{"formula": "YSc7Al24N32", "sg": "Cmm2", "xc": "r²SCANh", "calculated band gap [eV]": 3.9}